DFT results

α-cristobalite SiO2(101) with 4.9 single silanols per nm², band of the bend of OH bonded to In and Si (one mode per cell) at the reacting site after the step O-SiMe3* + InMe3 → O-InMe2* + SiMe4 (earlier: SiMe3(NMe2) binds at O-H and loses NMe2 as HNMe2), 1.6 nm² cell
functional: PBEsol
remark: such values missed their lab check in r2SCAN+rVV10; another conformer than in r2SCAN+rVV10; the product may have lower forms
harmonic wavenumber: 1071 cm-1

B/La co-doped zinc-blende AlN (8.33% B and 8.33% La, as fractions of cation sites), stress-free, Al$_{40}$B$_4$La$_4$N$_{48}$ SQS supercell, one configuration
functional: HSE06 on r2SCAN+rVV10 geometries
remark: this method missed its lab check
calculated band gap (counting any defect levels): 3.6 eV

6-fold site of α-AlF$_3$(01-12), ligand transfer F* + TiCl4 → Cl* + TiFCl3, which hands Cl to a top Al atom (originally bonded to 6 F; already with 2 Cl in place of as many F), surface area of 1.92 nm² per cell
functional: rev-vdW-DF2//r2SCAN+rVV10
remark: not checked against measurements
adsorption energy before reaction (negative if bound): -1.22 eV

CH$_3$CH$_2$I(ads) → CH$_3$CHI(ads) + H(ads) on Ru(0001) with 0.6 nm⁻² of preadsorbed para-cymene, 1.59 nm² cell, cymene: p-cymene
functional: harmonic transition-state theory on rev-vdW-DF2
remark: this method missed its lab check on clean surfaces' barriers; only an estimate, as no saddle converged; further bonds break past the saddle
log10 of the forward rate constant in s⁻¹ (200 °C): -0.7
log10 of the forward rate constant in s⁻¹ (300 °C): 1.7
log10 of the forward rate constant in s⁻¹ (400 °C): 3.4

clean AlN(10-10), surface Al atom (bonded to 3 N, and to C of the adsorbate; 0.1 Å above the adsorbate-free surface's top heavy atom) beside reacted AlEt3 (split into C4H10Al (on Al and N) and C2H5 (on Al)), surface coverage 1.08 nm⁻²
functional: r2SCAN+rVV10
remark: other products may be lower
shortest bond length Al-N: 1.88 Å
longest bond length Al-N: 1.93 Å
bond length Al-C (to the adsorbate): 2.02 Å

O vacancy near the interface of ZrO$_2$ on SiO$_2$ on Si(001), 2.8 Å into the amorphous ZrO2 from interface 3, the second interface of SiO2 with ZrO2, at a site bonded to 4 Zr, Fermi level at the VBM of Si, against O2 molecules
functional: HISS
remark: one site in one model; not checked against measurements
formation energy (charge +1): 5.91 eV
formation energy (charge 0): 6.46 eV

In:HfO$_2$ in the non-polar Pbcn phase, with In on 6.25% of cation sites and compensating V_O on 1.56% of O sites, in-plane lattice fixed to the polar phase's (001) plane at -2% biaxial strain, most stable orientation of this phase, one Hf$_{30}$In$_2$O$_{63}$ special quasirandom structure
functional: r2SCAN+rVV10
volume per cation site: 36.02 Å³
mean in-plane stress (positive if tensile): -2.9 GPa

intermediate of the gas-phase protolysis IrCl(CO)3 + CH3CH(CH3)OH → Ir(CH3CH(CH3)O)(CO)3 + HCl, singlet, whose only reacting bonds are the old H-O and the new Ir-O, off the path
functional: ωB97M-V//ωB97X-D3(BJ)
remark: not checked against measurements
enthalpy at 298 K relative to the separated reactants: 43.9 kJ/mol